Q: What does PBEsol give for HfO2: the (−111) surface of monoclinic HfO2 with 3 F, 1 O and 2 H added, structure cb5dfe?
A: The energy relative to the initial configuration is -3.43 eV.